formula, symmetry, theory, shortest distance from Co to its first shell of neighbours [Å], longest distance from Co to its first shell of neighbours [Å]
FeCo3Pt, P21/m, PBEsol, 2.408, 2.751
CoRuP₂, P2₁/m, r2SCAN, 2.225, 2.907
Co₃AgCu₄, Cm, r2SCAN, 2.345, 2.795